CuAgIn2Sn2Se8 (Imm2) was studied in HSE06, where its Ag–neighbour distance averaged over the 4 closest atoms equals 2.597 Å.
Within r²SCAN, triclinic AgCuAs2O4 (P1) is found to have an Ag–neighbour distance averaged over the 4 closest atoms of 2.386 Å.
CuAgAl2S3Te (P1) was studied in r²SCAN, where its Ag–neighbour distance averaged over the 4 closest atoms equals 2.599 Å.
Within PBEsol, triclinic Hf2Ag3LiBa4S10 (P1) is found to have an Ag–neighbour distance averaged over the 4 closest atoms of 2.517 Å.